Calculations on a Si_{Sb} center in FrNa₂S₄Sb (space group I-42m, tetragonal) (1 of 4 replaced) with BEEF-vdW yield a net spin magnetic moment per cell of 0.999 Bohr magnetons and a maximum local spin moment of 0.147 Bohr magnetons.
Calculations on a V_{Cd} (q = 0) center in cubic cesium cadmium chloride (space group Pm-3m, cubic) (relative to the pure elements, supercell of 40 atoms) with LDA (remark: doubtful: it includes the strain energy of another functional's geometry) yield an E_form of 4.5 eV.
Calculations on a neutral Hf-on-Al antisite in HfFe2Al (space group P4/mmm) (32-atom cell) with PBEsol yield an electronic DOS in a window of about ±0.4 eV centered on the Fermi energy of 1.046 states/eV per atom, a spin polarization near the Fermi level of -28.19 % and a maximum local spin moment of 0.340 Bohr magnetons.
With SevenNet-0 (machine-learned potential), we obtain for CGaLa₃ (space group C2/m, monoclinic) (remark: doubtful: it relaxed to a cell whose proportions differ from the given one's by over 8%) a Hill shear modulus of 12.58 GPa, a Young's modulus (Voigt–Reuss–Hill average) of 34.65 GPa, a Poisson's ratio νH in the Hill approximation of 0.377, a vL (polycrystal) of 3.260 km/s, a vt (polycrystal) of 1.449 km/s and a Debye temperature from elastic constants of 161.0 K.